triclinic La3Mg4Sb5O21 (P1, #1) by r2SCAN -> density 5.80 g/cm³, energy above competing phases 36 meV/atom, cohesive energy 5.20 eV/atom
monoclinic SrRu2Si (P21/m, #11) by r2SCAN -> density 6.59 g/cm³, cohesive energy 5.16 eV/atom, states at Fermi level 0.543 per eV per atom